A Zn atom (bonded to 4 O at 1.87 to 2.13 Å) in a-InGaZnO (In:Ga:Zn = 4:2:3) (defect-free, quenched sample 6) was studied in HSE06 on r2SCAN geometries (remark: such values missed their lab check; a learned potential made the glass), where its ⁶⁷Zn C_Q equals 36.0 MHz.

Within LAK on r2SCAN geometries, a Zn atom (bonded to 4 O; 3.49 Å from the defect) at an O vacancy (charge 0; the missing O was bonded to 2 In, 1 Ga and 1 Zn; nearest metals Zn at 1.8 Å, Ga at 1.9 Å, In at 2.6 Å, In at 2.6 Å and Ga at 3.3 Å) in a-InGaZnO$_{4}$ (low density, 4.75 g/cc) (remark: such values missed their lab check; a learned potential made the glass) is found to have a ⁶⁷Zn C_Q of 29.7 MHz.